Simulation summary

* orthorhombic In$_{2}$GaAs$_{2}$Sb in Imm2, (010) facet, thickness t = 19.6 Å: GGA-PBEsol ionization potential (IP) 4.60 eV
* rutile GeO$_{2}$, (001) facet, thickness t = 5.8 Å: GGA-PBE ionization potential (IP) 8.11 eV
* orthorhombic MoSeTe in Pmma, two-dimensional structure, layer count 2: DFT-LDA ionization potential (IP) 5.07 eV
* BiPTa2O4S4 in Cm, sheet, 2 layers: rev-vdW-DF2 (remark: doubtful) ionization potential (IP) 6.14 eV